Simulation summary

Compound & Space group & System & Theory & EA [eV] \\
\hline
Mg$_3$ZnO$_4$(01$\bar{1}$5) & No. 166 & top layer half a plane of Zn, then O, from the bulk band edges & HSE06 hybrid DFT & 0.79 \\